{"formula": "amorphous InGaZnO4 of low density (5.53 g/cm³)", "case": "O atom (neighbours Zn at 1.91 Å (which has 3 O), Ga at 1.93 Å (4 O), Zn at 2.12 Å (4 O), In at 2.26 Å (5 O); 2.48 Å from the defect) at an O vacancy (charge +2; the missing O was bonded to 2 In and 1 Zn; nearest metals In at 2.2 Å, In at 2.4 Å, Zn at 2.6 Å, Zn at 3.7 Å and Zn at 3.7 Å), 1 eV broadening, energy scale calibrated to ZnO's measured peak", "xc": "r2SCAN with half a core hole", "remark": "not checked against measurements; a learned potential made the glass", "peak cross-section of the O K-edge absorption (1st of 2 peaks) [Mb]": 1.49, "peak cross-section of the O K-edge absorption (2nd of 2 peaks) [Mb]": 1.01}
{"formula": "a-In-Zn-O (cation ratio In:Zn = 5:1)", "case": "O atom (of a hydroxyl; neighbours In at 2.26 Å (which has 5 O), In at 2.26 Å (6 O), In at 2.30 Å (5 O); H at 1.020 Å; 1.02 Å from the defect) at interstitial H (charge +1; as a hydroxyl; nearest metals In at 2.6 Å, In at 2.6 Å, In at 2.6 Å, In at 2.8 Å and Zn at 2.8 Å), 1 eV smearing, energy calibration from the experimental ZnO peak position", "xc": "LAK with a full core hole on r2SCAN geometries", "remark": "not checked against measurements; a learned potential made the glass; includes a lasting rearrangement of the glass", "peak cross-section of the O K-edge absorption (1st of 3 peaks) [Mb]": 0.73, "peak cross-section of the O K-edge absorption (2nd of 3 peaks) [Mb]": 1.31, "peak cross-section of the O K-edge absorption (3rd of 3 peaks) [Mb]": 0.34}
{"formula": "In-Ga-Zn oxide (amorphous, 4:1:1 metal atomic ratio)", "case": "O atom (neighbours In at 2.09 Å (which has 6 O), In at 2.10 Å (5 O), In at 2.11 Å (6 O)), non-defective cell, melt-quench realization 5, spectrum broadened by 1 eV, photon energies calibrated using the experimental ZnO peak", "xc": "r2SCAN with half a core hole", "remark": "not checked against measurements; a learned potential made the glass", "peak cross-section of the O K-edge absorption (1st of 3 peaks) [Mb]": 1.18, "peak cross-section of the O K-edge absorption (2nd of 3 peaks) [Mb]": 0.88, "peak cross-section of the O K-edge absorption (3rd of 3 peaks) [Mb]": 0.96}
{"formula": "a-Ga-Zn-O (cation ratio Ga:Zn = 2:1)", "case": "O atom (neighbours Ga at 1.83 Å (which has 5 O), Zn at 1.84 Å (4 O), Zn at 1.97 Å (4 O)), lower-energy rearrangement of defect-free quenched sample 8, with a broadening of 1 eV, photon energies calibrated to the peak measured for ZnO", "xc": "r2SCAN with half a core hole", "remark": "not checked against measurements; a learned potential made the glass", "peak cross-section of the O K-edge absorption (1st of 2 peaks) [Mb]": 1.10, "peak cross-section of the O K-edge absorption (2nd of 2 peaks) [Mb]": 0.60}
{"formula": "a-In-Zn-O (cation ratio In:Zn = 2:1)", "case": "mean spectrum of 8 random O atoms, non-defective cell, melt-quench realization 3, spectrum broadened by 1 eV, photon energies calibrated using the experimental ZnO peak", "xc": "r2SCAN with a full core hole", "remark": "not checked against measurements; a learned potential made the glass", "peak cross-section of the O K-edge absorption (the only peak) [Mb]": 0.96}
{"formula": "amorphous Ga-Zn oxide (Ga:Zn = 1:5)", "case": "O atom (neighbours Zn at 1.93 Å (which has 4 O), Zn at 1.97 Å (4 O), Zn at 2.02 Å (4 O), Zn at 2.05 Å (4 O)), defect-free, quenched sample 2, 1 eV broadening, energy scale calibrated to ZnO's measured peak", "xc": "r2SCAN with a full core hole", "remark": "not checked against measurements; a learned potential made the glass", "peak cross-section of the O K-edge absorption (1st of 2 peaks) [Mb]": 1.29, "peak cross-section of the O K-edge absorption (2nd of 2 peaks) [Mb]": 0.41}